the reaction Hf(NH2)CpCl* → Hf(NH2)Cl* + (Cp)* on Hf/N-terminated HfN(100); harmonic transition-state theory on r2SCAN+rVV10//rev-vdW-DF2 (remark: the same calculation in rev-vdW-DF2 missed its lab check on barriers; a much lower path may exist); log10 of the forward rate constant in s⁻¹ (200 °C) -1.2; log10 of the forward rate constant in s⁻¹ (300 °C) 1.3; log10 of the forward rate constant in s⁻¹ (400 °C) 3.0; log10 of the backward rate constant in s⁻¹ (300 °C, per site at unit coverages) 3.3
reaction HCOOH* → CHOH* + O* on Ru(10-15) precovered with 0.6 p-cymene per nm², 1.69 nm² cell, cymene: p-cymene; harmonic transition-state theory on optB88-vdW//rev-vdW-DF2 (remark: the same calculation in rev-vdW-DF2 missed its lab check on clean surfaces' barriers; an adsorbed state may be short-lived; the barrier may be far too high, as the path may not begin at the reactant's lowest pose; the search may have missed a lower arrangement of the layer); log10 of the forward rate constant in s⁻¹ (200 °C) 4.1; log10 of the forward rate constant in s⁻¹ (300 °C) 5.7; log10 of the forward rate constant in s⁻¹ (400 °C) 6.8
formation of cyclo[C(CH2CH3)(O)CHCCHCH]* and H* from cyclo[C(CH2CH3)(O)CHCHCHCH]* on the Ir(100) facet; harmonic transition-state theory on r2SCAN+rVV10//rev-vdW-DF2 (remark: the same calculation in rev-vdW-DF2 missed its lab check on barriers); log10 of the forward rate constant in s⁻¹ (200 °C) 5.6; log10 of the forward rate constant in s⁻¹ (300 °C) 6.9; log10 of the forward rate constant in s⁻¹ (400 °C) 7.9; log10 of the backward rate constant in s⁻¹ (300 °C, per site at unit coverages) 7.5
dissociation of adsorbed SiCl4 into adsorbed SiCl3 and Cl on Br-covered, Si-terminated tetragonal MoSi2(112) (6.5 Br nm⁻²), in-plane cell area 1.24 nm²; harmonic transition-state theory on r2SCAN+rVV10//rev-vdW-DF2 (remark: the same calculation in rev-vdW-DF2 missed its lab check on clean surfaces' barriers; the surface itself rearranges; the layer has a lower arrangement that the search missed; the layer rearranges into a higher form than its reference, and a lower one may exist; may be too fast, as any rise to the separated fragments isn't counted); log10 of the forward rate constant in s⁻¹ (200 °C) -10.0; log10 of the forward rate constant in s⁻¹ (300 °C) -6.2; log10 of the forward rate constant in s⁻¹ (400 °C) -3.6